First-principles data

With r2SCAN, we obtain for Y3SbO7 (Cmcm) a shear modulus of 96 GPa and a Young's modulus of 242 GPa.